Calculated properties

According to PW6B95-D3(BJ)//ωB97X-D3(BJ), the product complex of the gas-phase ligand exchange RhCl3 + Al(N(CH3)2)3 → Rh(N(CH3)2)Cl2 + Al(N(CH3)2)2Cl (singlet) (remark: not checked against measurements; a ground state's spin is unsure) has a ΔH_298 with respect to the isolated reactants of -352.3 kJ/mol.
According to r2SCAN+rVV10, the ligand transfer F* + AlCl(CH3)2 → Cl* + AlF(CH3)2, which hands Cl to the added Zr atom (originally bonded to 6 F) on β-ZrF4(100) with one additional formula unit of ZrF4 (1.54 nm² cell) (remark: the saddle may be that of another motion) has a Cl-Zr separation at the saddle point (bond formed in the reaction) of 2.40 Å, an Al-F separation at the saddle point (bond formed in the reaction) of 1.82 Å, an Al-Cl separation at the saddle point (bond broken in the reaction) of 3.30 Å and a lower bound on the imaginary frequency of the transition state of 28 1/cm.
At the r2SCAN+rVV10 level, the reaction Si-H + HCl → Si-Cl + H2 of one molecule with one Si-H bond in SiN:H (Si-rich, amorphous, H content 13 at.%, model Si52N56H16) (at one 1.48 Å bond picked as typical, with the attacked Si bonded to 1 H and 3 N, and the leaving H to 1 Si) (remark: not checked against measurements; the glass is a bond-switching model) shows an energy of the pre-reaction complex relative to the gas-phase molecule and the bare glass of -0.46 eV.
At the HSE06 level, C on O's site in hexagonal La2O3 in P-3m1 (net spin 0 μB at charge +4 and 1 μB at charge +3, in a metastable form at charge +4) (remark: one charge is never the lowest (negative U)) shows a charge-state transition level (+4/+3) referenced to the VBM of 2.70 eV and a charge-state transition level (+4/+3) under the CBM of 2.53 eV.
At the rev-vdW-DF2//r2SCAN+rVV10 level, the etch step (*O)2SiF2 + Cl2(g) → (*O)SiClF2 + *OCl (Cl2 breaking the Si-O back bond; once the site has reacted with 1 HF) on α-cristobalite SiO2(101) with 4.9 F per nm² (1.63 nm² cell) (remark: r2SCAN+rVV10 missed its lab check on barriers; a higher saddle may lie on the way; a lower path may exist) shows an activation energy from the adsorbed state of 2.43 eV, a relative TS energy (separated reactants = 0) of 2.20 eV, a back-reaction barrier of 1.20 eV and an effective activation energy E_a,eff (greatest rise from any state to any later state) of 2.43 eV.
According to r²SCAN, a Ga atom (bonded to 4 O; 3.70 Å from the defect) at an O vacancy (charge +2; the missing O was bonded to 2 In and 1 Ga; nearest metals Ga at 2.1 Å, In at 2.2 Å, In at 2.4 Å, Ga at 2.9 Å and Ga at 3.4 Å) in indium gallium oxide (amorphous, 1 In per 2 Ga) (remark: not checked against measurements; a learned potential made the glass; without the cell's charged background, about 0.2 eV higher per unit of positive charge; with the core hole its sign may differ) has an initial-state gallium 1s core-electron binding energy minus its mean value in the film without defects of -0.20 eV and a Ga 1s binding energy shift in the initial-state approximation, relative to the same atom without the defect of -0.09 eV.
According to HSE06-D3(BJ)//r2SCAN+rVV10, the reaction O-Ta(NMe2)4* + H2O → O-Ta(NMe2)3(OH)* + HNMe2 (co-reactant's ligand exchange; following O-H* + Ta(NMe2)5 → O-Ta(NMe2)4* + HNMe2; the grafted Ta is bonded to one O of the surface) on hydroxylated α-Al2O3(0001) surface bearing 15.3 bridging OH per nm² (1.37 nm² cell) has a calculated thin-slab band gap including surface states before the reaction of 4.08 eV, a position of the slab's highest filled level on the vacuum scale prior to the reaction step of -4.94 eV, a slab LUMO energy relative to vacuum before the reaction step of -0.86 eV, a calculated thin-slab band gap including surface states at the transition state of 3.59 eV, a calculated HOMO–LUMO gap of the thin slab after reaction (including surface states, any gaseous by-product removed) of 4.48 eV and a highest occupied orbital energy E_HOMO of the reacted slab (vacuum level at zero, any gaseous product desorbed) of -5.47 eV.
At the r2SCAN ΔSCF on r2SCAN+rVV10 geometries level, a C atom (in a molecule with no bond to the surface; bonded to 3 H and Si; one of 6 alike) of intact adsorbed SiMe3(NHSiMe3) on bare MgO(100) (coverage 0.71 per nm²) (remark: not checked against measurements) shows a core-level C 1s binding-energy shift (relative to C bonded to 3 H and Si in gaseous SiMe3(NHSiMe3)) of -0.76 eV, an initial-state part of the C 1s shift (relative to C bonded to 3 H and Si in gaseous SiMe3(NHSiMe3)) of 0.23 eV and a final-state (screening) part of the C 1s shift (relative to C bonded to 3 H and Si in gaseous SiMe3(NHSiMe3)) of -0.99 eV.
According to r2SCAN molecular dynamics, a knocked-on tungsten atom in tungsten disulphide (WS2) (2H polytype, bonded to 6 S, 150-atom cell at 0 K, at r2SCAN+rVV10's lattice, kicked about 3° off the line of one of its bonds, towards that neighbour, 3° from pointing at a bonded neighbour, 130° from the c axis, on a line that passes 0.1 Å from the S atom 2.4 Å ahead) has a max. KE of any other atom (E_PKA = 6.91 eV) of 1.8 eV, a max. KE of any other atom (E_PKA = 11.9 eV) of 3.4 eV, a max. KE of any other atom (E_PKA = 17.2 eV) of 5.3 eV, a max. KE of any other atom (E_PKA = 20.6 eV) of 6.6 eV, a max. KE of any other atom (E_PKA = 24.8 eV) of 8.3 eV and a max. KE of any other atom (E_PKA = 27.1 eV) of 9.2 eV.
At the HSE06 on r2SCAN geometries level, an O atom (bonded to 1 In, 1 Ga and 1 Zn; 2.62 Å from the defect) at interstitial H (charge -1; as H on metal; nearest metals Ga at 1.8 Å, Zn at 1.8 Å, Zn at 2.8 Å, In at 2.9 Å and Ga at 3.1 Å) in a-InGaZnO (In:Ga:Zn = 1:3:2) (remark: such values missed their lab check; a learned potential made the glass; usually not the lowest form at this charge) shows a ¹⁷O quadrupolar coupling constant C_Q of 5.66 MHz.
According to r2SCAN+rVV10, Sn on S's site in Ge4SeS3 in P-1 (an ordered alloy, on the 2i site with 3 Ge neighbours at a mean 2.43 Å) (remark: this charge state isn't settled) has a Bader charge of the Sn atom in charge state +3 of 0.69 e, a Bader charge of the Sn atom in charge state +1 of 0.37 e, a Bader charge of the Sn atom in charge state 0 of 0.27 e, a Bader charge of the Sn atom in charge state -1 of 0.11 e and a Bader charge of the Sn atom in charge state -2 of 0.03 e.
According to r2SCAN+rVV10, a Cl atom (bonded to Hf of the surface; accepting an H bond from N) of reacted Cl2 (split into Cl (on Hf) and Cl (on N)) on aminated monoclinic HfO2(001) (bridging NH2: 3.8 nm⁻², bridging OH: 3.8 nm⁻²) (coverage 0.95 per nm²) (remark: the surface is metastable, as it has a lower form; other products may be lower) has a bond length between adsorbate Cl and surface Hf of 2.57 Å, a d(H···A) of the H-bond accepted from N of 2.38 Å and a vertical offset Δz from the highest non-H atom of the pre-adsorption surface of 1.1 Å.
At the HSE06-D3(BJ)//r2SCAN+rVV10 with a ωB97M-V cluster correction level, the etch step (*Ge)GeH3 → *GeH + GeH2(g) (GeH2 leaving) on Ge(111) with a monolayer of H (one on each outermost Ge atom) (1.25 nm² cell) (remark: r2SCAN+rVV10 missed its lab check on desorption) shows an energy of reaction to form the isolated products of 2.24 eV.
According to HSE06, a near-interfacial (V_In + 2 H) defect in the a-Al2O3/bixbyite In2O3(001) heterostructure (3.7 Å into the bixbyite In2O3 from interface 1) (remark: one site in one model; shallow levels aren't counted) has a stable defect charge at E_F = 0, with E_F measured from the VBM of bixbyite In2O3 of 2 e and a stable charge state with the Fermi level at the conduction band minimum of bixbyite In2O3 of -1 e.
According to r2SCAN+rVV10//rev-vdW-DF2, cyclo[C(CH2CH3)(O)CHCCCH]* on Ir(100) (remark: the same calculation in rev-vdW-DF2 missed its lab check) has a formation energy w.r.t. CH4(g) + H2O(g) + H2(g) of 7.07 eV.
According to r²SCAN, an In atom (with a share of the trapped electrons; neighbours O at 2.07, 2.11 and 2.19 Å; nearest metal In at 2.75 Å; 4.09 Å from the defect) at interstitial H (charge -1; as a hydroxyl; nearest metals Zn at 2.5 Å, In at 2.6 Å, Zn at 2.9 Å, In at 2.9 Å and Zn at 3.4 Å) in amorphous In-Ga-Zn oxide (In:Ga:Zn = 1:1:4) (remark: a learned potential made the glass; metals trap two of the electrons, and in HSE06 such forms are almost never as stable as charge +1; includes a lasting rearrangement of the glass) has an additional s electron count in the atom's sphere compared with its defect-free value of 0.12.